Q: What does DFT-r2SCAN give for Cu4Ga3OsTe8 (P-4)?
A: The ΔH_f is -0.1 eV atom⁻¹.

Q: What does DFT-r2SCAN give for Ru3Pt (P-3m1)?
A: The V/N is 14 Å3/atom.